DFT results

Crystal; System; Functional; Remark; Initial-state Ga 1s binding-energy shift (relative to its element's mean in the defect-free film) [eV]; Initial-state Ga 1s binding-energy shift (relative to the same atom without the defect) [eV]
InGaZnO₄ in the amorphous state; "Ga atom (neighbours O at 1.90, 1.91, 1.91 and 2.01 Å; H at 1.73 Å; nearest metal Zn at 3.05 Å; 1.73 Å from the defect) at an O vacancy holding one H (charge +1; as H on metal; the missing O was bonded to 3 In and 1 Ga; nearest metals Ga at 1.9 Å, In at 2.2 Å, In at 2.4 Å, In at 2.6 Å and Ga at 3.6 Å)"; DFT (r2SCAN); "not checked against measurements; a learned potential made the glass; without the cell's charged background, about 0.2 eV higher per unit of positive charge; with the core hole its sign may differ"; 0.65; 0.33
amorphous In-Ga oxide (In:Ga = 1:1); "Ga atom (bonded to 4 O; 3.70 Å from the defect) at interstitial H (charge -1; as H on metal; nearest metals Ga at 1.7 Å, In at 2.0 Å, Ga at 2.7 Å, In at 3.3 Å and In at 3.3 Å)"; DFT (r2SCAN); "not checked against measurements; a learned potential made the glass; usually not the lowest form at this charge; without the cell's charged background, about 0.2 eV higher per unit of positive charge; with the core hole its sign may differ"; 0.11; -0.01
amorphous In-Ga oxide (In:Ga = 2:1); "Ga atom (bonded to 4 O; 3.29 Å from the defect) at interstitial H (charge -1; as H on metal; nearest metals Ga at 1.8 Å, In at 1.8 Å, In at 2.9 Å, Ga at 3.0 Å and Ga at 3.3 Å)"; DFT (r2SCAN); "not checked against measurements; a learned potential made the glass; usually not the lowest form at this charge; without the cell's charged background, about 0.2 eV higher per unit of positive charge; with the core hole its sign may differ"; -0.11; -0.01
a-InGaO (In:Ga = 1:2); "Ga atom (bonded to 5 O; 3.79 Å from the defect) at interstitial H (charge -1; as H on metal; nearest metals Ga at 1.5 Å, In at 3.0 Å, In at 3.0 Å, Ga at 3.1 Å and Ga at 3.2 Å)"; DFT (r2SCAN); "not checked against measurements; a learned potential made the glass; usually not the lowest form at this charge; without the cell's charged background, about 0.2 eV higher per unit of positive charge; with the core hole its sign may differ"; -0.34; -0.10
amorphous indium gallium zinc oxide with an atomic ratio of In:Ga:Zn = 2:1:2; "Ga atom (bonded to 4 O; 3.87 Å from the defect) at an O vacancy (charge 0; the missing O was bonded to 1 In, 1 Ga and 1 Zn; nearest metals Ga at 1.5 Å, Zn at 1.6 Å, In at 2.2 Å, Zn at 3.3 Å and Zn at 3.4 Å)"; DFT (r2SCAN); "not checked against measurements; a learned potential made the glass; with the core hole its sign may differ"; 0.18; 0.02
amorphous In-Ga-Zn oxide (In:Ga:Zn = 1:3:2); "Ga atom (bonded to 5 O; to 6 O without the defect; 3.85 Å from the defect) at interstitial H (charge -1; as a hydroxyl; nearest metals Zn at 2.4 Å, In at 2.7 Å, Ga at 2.7 Å, Zn at 2.7 Å and In at 2.8 Å)"; DFT (r2SCAN); "not checked against measurements; a learned potential made the glass; metals trap two of the electrons, and in HSE06 such forms are almost never as stable as charge +1; includes a lasting rearrangement of the glass; without the cell's charged background, about 0.2 eV higher per unit of positive charge; with the core hole its sign may differ"; -0.34; 0.11
a-GaZnO (Ga:Zn = 1:5); "Ga atom (bonded to 4 O; 3.52 Å from the defect) at an O vacancy holding two H (charge 0; as two H on metals; the missing O was bonded to 4 Zn; nearest metals Zn at 1.7 Å, Zn at 1.8 Å, Zn at 2.8 Å, Zn at 2.9 Å and Zn at 3.7 Å)"; DFT (r2SCAN); "not checked against measurements; a learned potential made the glass; with the core hole its sign may differ"; -0.40; 0.03
amorphous indium gallium zinc oxide with an atomic ratio of In:Ga:Zn = 2:2:1; "Ga atom (bonded to 4 O; 3.86 Å from the defect) at interstitial H (charge -1; as a hydroxyl; nearest metals Ga at 2.4 Å, In at 2.6 Å, In at 2.7 Å, In at 3.2 Å and In at 3.2 Å)"; DFT (r2SCAN); "not checked against measurements; a learned potential made the glass; metals trap two of the electrons, and in HSE06 such forms are almost never as stable as charge +1; includes a lasting rearrangement of the glass; without the cell's charged background, about 0.2 eV higher per unit of positive charge; with the core hole its sign may differ"; 0.15; 0.02
amorphous indium gallium zinc oxide with an atomic ratio of In:Ga:Zn = 2:1:3; "Ga atom (bonded to 4 O; 3.21 Å from the defect) at an O vacancy holding two H (charge 0; as two H on metals; the missing O was bonded to 1 In, 1 Ga and 2 Zn; nearest metals Ga at 1.9 Å, Zn at 2.1 Å, Zn at 2.1 Å, In at 2.4 Å and Zn at 3.3 Å)"; DFT (r2SCAN); "not checked against measurements; a learned potential made the glass; with the core hole its sign may differ"; 0.18; -0.02
amorphous indium gallium zinc oxide with an atomic ratio of In:Ga:Zn = 3:1:1; "Ga atom (bonded to 4 O; 3.21 Å from the defect) at an O vacancy holding one H (charge -1; as H on metal; the missing O was bonded to 2 In and 2 Zn; nearest metals Zn at 2.0 Å, In at 2.3 Å, In at 2.4 Å, Ga at 2.5 Å and Zn at 2.6 Å)"; DFT (r2SCAN); "not checked against measurements; a learned potential made the glass; it may ionize in a larger cell; metals trap two of the electrons, and in HSE06 such forms are almost never as stable as charge +1; without the cell's charged background, about 0.2 eV higher per unit of positive charge; with the core hole its sign may differ"; 0.10; -0.04
amorphous indium gallium zinc oxide with an atomic ratio of In:Ga:Zn = 1:2:1; "Ga atom (bonded to 5 O; 3.09 Å from the defect) at an O vacancy holding one H (charge +1; as H on metal; the missing O was bonded to 1 In, 1 Ga and 1 Zn; nearest metals Ga at 1.8 Å, In at 2.1 Å, Zn at 2.5 Å, Ga at 2.8 Å and Zn at 3.4 Å)"; DFT (r2SCAN); "not checked against measurements; a learned potential made the glass; without the cell's charged background, about 0.2 eV higher per unit of positive charge; with the core hole its sign may differ"; 0.09; 0.13
Ga₂O₃ in the amorphous state; "Ga atom (bonded to 4 O; 3.07 Å from the defect) at an O vacancy (charge 0; the missing O was bonded to 3 Ga; nearest metals Ga at 1.7 Å, Ga at 1.9 Å, Ga at 3.1 Å, Ga at 3.2 Å and Ga at 3.7 Å)"; DFT (r2SCAN); "not checked against measurements; a learned potential made the glass; includes a lasting rearrangement of the glass; with the core hole its sign may differ"; 0.28; 0.34
amorphous Ga-Zn oxide (Ga:Zn = 5:1); "Ga atom (bonded to 4 O; 3.61 Å from the defect) at an O vacancy holding one H (charge -1; as H on metal; the missing O was bonded to 2 Ga and 2 Zn; nearest metals Ga at 1.4 Å, Ga at 1.7 Å, Ga at 2.1 Å, Ga at 3.0 Å and Ga at 3.6 Å)"; DFT (r2SCAN); "not checked against measurements; a learned potential made the glass; metals trap two of the electrons, and in HSE06 such forms are almost never as stable as charge +1; without the cell's charged background, about 0.2 eV higher per unit of positive charge; with the core hole its sign may differ"; 0.01; -0.01
amorphous Ga-Zn oxide (Ga:Zn = 1:2); "Ga atom (bonded to 4 O; 3.41 Å from the defect) at interstitial H (charge -1; as H on metal; nearest metals Zn at 1.6 Å, Zn at 1.8 Å, Zn at 2.8 Å, Zn at 3.2 Å and Ga at 3.3 Å)"; DFT (r2SCAN); "not checked against measurements; a learned potential made the glass; usually not the lowest form at this charge; includes a lasting rearrangement of the glass; without the cell's charged background, about 0.2 eV higher per unit of positive charge; with the core hole its sign may differ"; -0.16; -0.07
a-InGaO (In:Ga = 3:1); "Ga atom (neighbours O at 1.84, 1.95, 1.96 and 1.98 Å; H at 1.76 Å; nearest metal In at 2.95 Å; 1.76 Å from the defect) at an O vacancy holding one H (charge +1; as H on metal; the missing O was bonded to 1 In and 2 Ga; nearest metals Ga at 2.1 Å, In at 2.3 Å, Ga at 2.7 Å, Ga at 3.3 Å and In at 3.5 Å)"; DFT (r2SCAN); "not checked against measurements; a learned potential made the glass; without the cell's charged background, about 0.2 eV higher per unit of positive charge; with the core hole its sign may differ"; 0.41; 0.49
amorphous In-Ga-Zn oxide (In:Ga:Zn = 4:2:3); "Ga atom (bonded to 5 O; to 4 O without the defect; 2.39 Å from the defect) at an O vacancy (charge +2; the missing O was bonded to 2 In and 1 Ga; nearest metals In at 2.3 Å, In at 2.3 Å, Ga at 2.4 Å, Zn at 2.6 Å and Zn at 3.4 Å)"; DFT (r2SCAN); "not checked against measurements; a learned potential made the glass; without the cell's charged background, about 0.2 eV higher per unit of positive charge; with the core hole its sign may differ"; 0.46; 0.47
amorphous In-Ga-Zn oxide (In:Ga:Zn = 10:1:1); "Ga atom (bonded to 5 O; 2.47 Å from the defect) at an O vacancy holding two H (charge +2; as one H on metal and a hydroxyl; the missing O was bonded to 3 In and 1 Zn; nearest metals In at 1.9 Å, In at 2.3 Å, Zn at 2.6 Å, In at 2.8 Å and In at 3.4 Å)"; DFT (r2SCAN); "not checked against measurements; a learned potential made the glass; without the cell's charged background, about 0.2 eV higher per unit of positive charge; with the core hole its sign may differ"; 0.05; 0.01
amorphous indium gallium zinc oxide with an atomic ratio of In:Ga:Zn = 1:3:6; "Ga atom (with a share of the trapped electrons; neighbours O at 1.82, 1.87 and 1.93 Å; nearest metal Ga at 2.34 Å; 4.9 Å from the defect) at interstitial H (charge -1; as a hydroxyl; nearest metals Ga at 2.4 Å, Zn at 2.5 Å, Zn at 2.6 Å, Zn at 2.7 Å and Ga at 2.9 Å)"; DFT (r2SCAN); "not checked against measurements; a learned potential made the glass; metals trap two of the electrons, and in HSE06 such forms are almost never as stable as charge +1; includes a lasting rearrangement of the glass; without the cell's charged background, about 0.2 eV higher per unit of positive charge; with the core hole its sign may differ"; -0.14; -0.17
amorphous In-Ga-Zn oxide (In:Ga:Zn = 1:1:2); "Ga atom (bonded to 4 O; 3.60 Å from the defect) at interstitial H (charge -1; as a hydroxyl; nearest metals Ga at 2.4 Å, In at 2.6 Å, Zn at 2.9 Å, Ga at 3.1 Å and Ga at 3.3 Å)"; DFT (r2SCAN); "not checked against measurements; a learned potential made the glass; metals trap two of the electrons, and in HSE06 such forms are almost never as stable as charge +1; includes a lasting rearrangement of the glass; without the cell's charged background, about 0.2 eV higher per unit of positive charge; with the core hole its sign may differ"; 0.46; -0.02
a-InGaO (In:Ga = 1:5); "Ga atom (bonded to 4 O; to 5 O without the defect; 2.22 Å from the defect) at an O vacancy holding two H (charge +2; as one H on metal and a hydroxyl; the missing O was bonded to 3 Ga; nearest metals Ga at 2.0 Å, Ga at 2.2 Å, Ga at 2.6 Å, Ga at 3.2 Å and Ga at 3.4 Å)"; DFT (r2SCAN); "not checked against measurements; a learned potential made the glass; without the cell's charged background, about 0.2 eV higher per unit of positive charge; with the core hole its sign may differ"; 0.49; 0.44
amorphous indium gallium zinc oxide with an atomic ratio of In:Ga:Zn = 1:4:1; "Ga atom (bonded to 4 O; 3.53 Å from the defect) at an O vacancy (charge +2; the missing O was bonded to 1 In and 2 Ga; nearest metals Ga at 2.4 Å, In at 2.5 Å, Ga at 2.9 Å, Ga at 2.9 Å and Ga at 3.3 Å)"; DFT (r2SCAN); "not checked against measurements; a learned potential made the glass; without the cell's charged background, about 0.2 eV higher per unit of positive charge; with the core hole its sign may differ"; -0.11; 0.20
amorphous indium gallium zinc oxide with an atomic ratio of In:Ga:Zn = 1:1:4; "Ga atom (bonded to 4 O; 3.48 Å from the defect) at interstitial H (charge -1; as a hydroxyl; nearest metals In at 2.4 Å, Zn at 2.5 Å, In at 2.6 Å, Zn at 2.6 Å and Ga at 3.5 Å)"; DFT (r2SCAN); "not checked against measurements; a learned potential made the glass; it may ionize in a larger cell; metals trap two of the electrons, and in HSE06 such forms are almost never as stable as charge +1; without the cell's charged background, about 0.2 eV higher per unit of positive charge; with the core hole its sign may differ"; -0.22; -0.01
amorphous indium gallium zinc oxide with an atomic ratio of In:Ga:Zn = 3:1:2; "Ga atom (bonded to 4 O; to 5 O without the defect; 2.15 Å from the defect) at an O vacancy (charge +2; the missing O was bonded to 1 In, 2 Ga and 1 Zn; nearest metals Zn at 2.0 Å, In at 2.1 Å, Ga at 2.2 Å, Ga at 2.3 Å and In at 3.7 Å)"; DFT (r2SCAN); "not checked against measurements; a learned potential made the glass; includes a lasting rearrangement of the glass; without the cell's charged background, about 0.2 eV higher per unit of positive charge; with the core hole its sign may differ"; 0.15; 0.34